Formula  Space group  System  Method  Unit-cell parameter a [Å]  Unit-cell parameter b [Å]  Unit cell dimension c [Å]  ρ_calc [g/cm^3]  Average nearest-neighbor distance ⟨dNN⟩ [Å]  Shortest bond length from As to its first coordination sphere [Å]
GaAl5As6  Pmm2  [010] axis strained uniaxially by +2%  DFT-PBEsol  4.016  12.30  5.614  3.918  2.460  2.459